[HSE06-D3(BJ)//r²SCAN+rVV10 with a ωB97M-V cluster correction] amorphous SiO2 with 4.1 F per nm², etch step (*O)SiF3 + CF3(g) → *O• + SiF3(CF3)(g) (CF3• breaking the last Si-O back bond, from the Si side; once the site has reacted with 2 HF), at a site where one Si atom starts bonded to F at 1.56, F at 1.57, F at 1.57, O at 1.60 Å, 1.45 nm² cell (remark: not checked against measurements; one patch of a glass that a learned potential made; one site of one small amorphous model; the surface is metastable, as it has a lower form): ΔE_ads before reaction (negative if bound) = -0.14 eV